DFT results

## Ba<sub>2</sub>Mg<sub>3</sub>In<sub>4</sub> (Cmce, no. 64)
r2SCAN results
Mg–In nearest-neighbor distance: 2.97 angstrom
Ba–In nearest-neighbor distance: 3.60 angstrom